Calculated properties

Cu2SnSiO4 (space group Cm); rev-vdW-DF2; mean distance from the Si site to its 2 nearest neighbours 1.699 Å